Compound & Symmetry & System & Theory & Near-Fermi-level density of states (DOS, window half-width ≈ 0.4 eV) [states/eV per atom] \\
\hline
LaZnSi & P6_3/mmc, #194 & - & r²SCAN-L & 0.589 \\
NiAs-type aluminum monophosphide & P6_3/mmc, #194 & substitutional Ag impurity at the Al site, 1/24 substitution & r²SCAN & 0.203 \\